First-principles data

Task: estimate the rev-vdW-DF2 result for tailed-C7 adsorbed on Ru(10-15) (tailed-C7: a ring of six bare carbon atoms with a seventh on it).
Answer: shortest C–Ru bond length between adsorbate and surface 2.02 Å and maximum C-C bond length within the adsorbate 1.52 Å